First-principles data

With r²SCAN+rVV10//rev-vdW-DF2, we obtain for SiH2 on the silicon-terminated IrSi(011) surface, Miller index referred to axes b < a < c (remark: the same calculation in rev-vdW-DF2 missed its lab check; some starts fell apart, so it may be short-lived) a formation energy ΔEf with respect to gaseous SiH4 and H2 of -1.54 eV.

With HISS, we obtain for N on O's site in amorphous In-Ga-Zn oxide (In:Ga:Zn = 3:1:2) (at an O site originally bonded to In at 2.08 Å, In at 2.09 Å, In at 2.12 Å, Fermi level at the conduction band minimum, against ½N2 and ½O2) (remark: a learned potential made the glass; not checked against measurements, and a related check on crystals missed; a single hole may be bound too weakly; one site in one model) a defect formation energy, q = 0 of 4.56 eV.

With DD-PBE0, we obtain for an interstitial N2 molecule in amorphous Ga-Zn oxide (Ga:Zn = 1:5) (at a site beside a void where it rests at charge 0 as an N2 molecule, with N bonded to no metal, and N bonded to Zn at 2.37 Å, Fermi level at the conduction band minimum, against N2 gas) (remark: a learned potential made the glass; not checked against measurements; without dispersion; one site in one model) a defect formation energy, q = 0 of 1.67 eV.

With HSE06 (relaxed in HSE06), we obtain for interstitial O in amorphous In-Zn oxide (In:Zn = 1:2) (at a site where it rests at charge 0 as a peroxide ion, with O bonded to Zn at 2.04 Å, Zn at 2.05 Å, Zn at 2.11 Å, and O bonded to Zn at 2.01 Å, Zn at 2.02 Å, Fermi level at the conduction band minimum, against ½O2) (remark: a learned potential made the glass; not checked against measurements, and a related check on crystals missed; one site in one model) a defect formation energy, q = 0 of 0.37 eV, a defect formation energy, q = -1 of 0.47 eV and a defect formation energy, q = -2 of -0.12 eV.

With HSE06 (relaxed in HSE06), we obtain for an O vacancy holding two H in amorphous In-Ga-Zn oxide (In:Ga:Zn = 1:1:4) (mean over sites, Fermi level at the conduction band minimum, against ½O2 and ½H2) (remark: a learned potential made the glass; not checked against measurements) a defect formation energy, q = +2 of 2.86 eV and a defect formation energy, q = 0 of 3.63 eV.

With HSE06, we obtain for N on O's site in amorphous In-Zn oxide (In:Zn = 2:1) (at an O site originally bonded to In at 2.07 Å, In at 2.15 Å, In at 2.23 Å, In at 2.52 Å, Fermi level at the conduction band minimum, against ½N2 and ½O2) (remark: a learned potential made the glass; not checked against measurements, and a related check on crystals missed; one site in one model) a defect formation energy, q = +1 of 4.55 eV and a defect formation energy, q = -1 of 4.21 eV.

Calculations on N on O's site in amorphous Ga-Zn oxide (Ga:Zn = 1:1) (at an O site originally bonded to Ga at 1.83 Å, Zn at 1.97 Å, Zn at 2.07 Å, Zn at 2.31 Å, Fermi level at the conduction band minimum, against ½N2 and ½O2) with r2SCAN (remark: a learned potential made the glass; not checked against measurements, and a related check on crystals missed; one site in one model) yield a defect formation energy, q = +1 of 5.92 eV and a defect formation energy, q = -1 of 3.83 eV.

With RPBE//rev-vdW-DF2, we obtain for Rh(PF3)2 adsorbed on the Rh (211) facet (remark: the same calculation in rev-vdW-DF2 missed its lab check; some starts fell apart, so it may be short-lived) a formation energy (reference phases: Rh(s), HF(g), PH3(g), H2(g)) of -3.97 eV.

With RPBE//rev-vdW-DF2, we obtain for C(ads) on Ru(10-15) predosed with O to 14.8 atoms per nm² (1.35 nm² cell) (remark: the same calculation in rev-vdW-DF2 missed its lab check on clean surfaces; the surface itself rearranges; the layer rearranges into a higher form than its reference, and a lower one may exist; the search may have missed a lower arrangement of the layer) a formation energy ΔEf with respect to gaseous CH4 and H2 of 2.69 eV and a change in adsorption energy relative to the clean surface (positive = weaker binding) of 1.28 eV.

Calculations on CH2 adsorbed on the Ni (111) facet with r²SCAN+rVV10//rev-vdW-DF2 (remark: the same calculation in rev-vdW-DF2 missed its lab check) yield a formation energy ΔEf with respect to gaseous CH4 and H2 of 0.91 eV.

With r²SCAN+rVV10//rev-vdW-DF2, we obtain for Mo(NH3)Cl5 adsorbed on the Mo/N-terminated (001) surface of β-Mo2N (remark: the same calculation in rev-vdW-DF2 missed its lab check; may include the slab's own magnetism; some starts fell apart, so it may be short-lived) a formation energy (reference phases: Mo(s), HCl(g), NH3(g), H2(g)) of -7.85 eV.

Calculations on ring-C6 adsorbed on Al/Ir-terminated IrAl(110) (ring-C6: a ring of bare carbon atoms) with rev-vdW-DF2 (remark: this method missed its lab check) yield a formation energy ΔEf with respect to gaseous CH4 and H2 of 12.29 eV.